Ti2HfCN2 (space group Immm) (at 12 gigapascals) was studied in DFT (PBE), where its calculated bandgap energy equals 0.00 eV.